We ran r2SCAN meta-GGA on K4RaU3O12 (R-3m) and found that its m* of holes parallel to the (001) plane is 4.2 m0 and its hole effective mass along the c axis is 3.0 m0.

We ran r2SCAN meta-GGA on GdBi2O4F (P4/mmm) and found that its m* of holes parallel to the (001) plane is 0.77 m0.

We ran r²SCAN+rVV10 on C8H4N16O2 (P2_1/c) and found that its m_h at 3° to [001] is 3.5 m0, its hole effective mass along [010] is 18 m0 and its hole eff. mass (3° from bc-plane normal) is 44 m0.

When LiYb(CO3)2 (C2/c) is calculated with r2SCAN meta-GGA, the effective mass of holes at 7° to the a-axis is 2.5 m0, the hole effective mass along [010] is 4.3 m0 and the hole mass 7° off the ab-plane normal is 6.1 m0.

When Na2RhTeO6 (R3) is calculated with r2SCAN meta-GGA, the m* of holes parallel to the (001) plane is 30 m0.

When Ca2InIrO6 (P2_1/c) is calculated with r2SCAN meta-GGA, the hole eff. mass (26° from bc-plane normal) is 2.4 m0, the hole effective mass along [010] is 3.7 m0 and the hole effective mass m_h* at 6° to the [10−1] axis is 14 m0.

When Tl2SnCl4F2 (C2/m) is calculated with r²SCAN+rVV10, the m_h at 14° to [001] is 0.63 m0, the hole eff. mass (14° from bc-plane normal) is 0.79 m0 and the hole effective mass along [010] is 1.4 m0.

We ran r2SCAN meta-GGA on Mg7(HPO4)4(PO4)2 (P-1) and found that its hole eff. mass (19° from bc-plane normal) is 3.4 m0 and its m_h at 9° to [001] is 11 m0.

We ran r2SCAN meta-GGA on CuNb13O33 (C2/m) and found that its hole effective mass along [010] is 1.8 m0.

When YBr2Cl (C2/m) is calculated with r²SCAN+rVV10, the [101] hole mass is 0.84 m0, the hole effective mass m_h* at 3° to the [10−1] axis is 4.7 m0 and the hole effective mass along [010] is 5.0 m0.

When Li2CuInF8 (Cmmm) is calculated with r2SCAN meta-GGA, the hole effective mass along [100] is 3.8 m0.

We ran r²SCAN+rVV10 on RbAtCl4 (I4/mcm) and found that its m* of holes parallel to the (001) plane is 48 m0 and its hole effective mass along the c axis is 20 m0.